First-principles data

Al-precovered Ru(0001) slab (13.2 Al atoms/nm²) with adsorbed Ru(acac)3, 1.59 nm² cell, acac: acetylacetonate by optB88-vdW//rev-vdW-DF2 (remark: the same calculation in rev-vdW-DF2 missed its lab check on clean surfaces; the search may have missed a lower arrangement of the layer; it binds differently on the clean surface) → change in adsorption energy relative to the clean surface (positive = weaker binding) 2.26 eV
H2 adsorbed on F-precovered Mo(110) with 10.7 F atoms per nm², 1.12 nm² cell by RPBE//rev-vdW-DF2 (remark: the same calculation in rev-vdW-DF2 missed its lab check on clean surfaces; an adsorbed state may be short-lived; it may split as it lands; the layer has a lower arrangement that the search missed) → change in adsorption energy relative to the clean surface (positive = weaker binding) 0.07 eV